First-principles data

transition-state theory on optB88-vdW//r2SCAN+rVV10 (no better than guessing on published processes) gives the initial uptake of tetrakis(dimethylamido)hafnium after the inhibitor pyridine (100 Pa; a layer with a one-molecule gap in each cell wherever it stays) on adsorbate-free TiN(100) paired with non-crystalline HfO2 bearing 6.7 OH per square nanometre (precursor partial pressure 10 Pa) (remark: r2SCAN+rVV10 missed its lab check on sticking probabilities; first steps on ideal surfaces, not a film's selectivity; one patch of a glass that a learned potential made; this approach missed its lab check on selectivity; uptake on TiN(100) is rough) a log10 of the uptake rate on TiN(100) over that on HfO2 (150 °C) of -28.8, a log10 of the uptake rate on TiN(100) over that on HfO2 (250 °C) of -25.5 and a log10 of the uptake rate on TiN(100) over that on HfO2 (350 °C) of -23.2. PBEsol + Landauer transport gives the (33-62)[1-100] symmetric tilt GB in hcp Ru (remark: the same calculation in r2SCAN missed its lab check) a specific resistance of 0.551 fΩ m², a mean electron reflection probability of 45.6 % and a Landauer conductance per area of 0.8281 ×10¹⁵ S/m². rev-vdW-DF2 gives the elementary step NH* + O* → OH* + N* on CoSi(100) with mixed Co/Si termination (remark: this method missed its lab check) an activation barrier from the separately adsorbed reactants of 1.01 eV. HSE06 on r2SCAN geometries predicts that a Zn atom (bonded to 4 O; 3.57 Å from the defect) at an O vacancy (charge 0; the missing O was bonded to 2 In and 2 Zn; nearest metals In at 1.7 Å, Zn at 1.8 Å, In at 2.4 Å, Ga at 3.0 Å and Zn at 3.5 Å) in a-InGaZnO4 (remark: such values missed their lab check; a learned potential made the glass; includes a lasting rearrangement of the glass) has a quadrupole coupling C_Q of ⁶⁷Zn of 17.4 MHz. ωB97X-D3(BJ) predicts that gaseous Hf(SiH3)Cl3⁺ (doublet, cation of: trichloro(silyl)hafnium) has a zero-point energy of 0.725 eV, a lowest harmonic wavenumber of 34 cm-1 and a highest harmonic wavenumber of 2319 cm-1. r2SCAN predicts that nitrogen-site selenium in w-aluminium nitride (q = +1) (remark: such values missed their lab check, which had only other elements) has an initial-state Al 2p binding-energy shift from the perfect crystal (mean over 3 atoms 2.3 Å from the defect's centre, the lower in value of 2 sorts there) of 0.66 eV, an initial-state Al 2p binding-energy shift from the perfect crystal (one atom 2.3 Å from the defect's centre, the higher in value of 2 sorts there) of 0.80 eV and an initial-state Al 2p binding-energy shift from the perfect crystal (one atom 3.2 Å from the defect's centre) of 0.72 eV. PBEsol gives random vacancies on the Lu sublattice of Al3Lu [Pm-3m] (c = 5.8/100 per lattice site, or 23% relative to Lu sites only) a shortest distance from Lu to the nearest Lu of 4.00 Å, a shortest distance from Lu to the nearest Al of 2.84 Å and a shortest distance from Al to the nearest Al of 2.71 Å. ωB97M-V without VV10//ωB97X-D3(BJ) predicts that gaseous Sn(NEtMe)3 (name: tris(ethylmethylamido)tin) has a dipole moment of 0.76 D.